We ran B3LYP-D4/C-PCM with no outer waters on aqueous [Fe(C3H4N2)(H2O)5]²⁺ (octahedral, quintet, ligand bound by 1 ring N, protonated at ring N; ligand, in any protonation state: pyrazole) and found that its distance from the Fe center to the ligand's coordinated ring nitrogen is 2.111 Å, its shortest Fe–OH2 bond length is 2.150 Å and its longest Fe–water bond distance is 2.247 Å.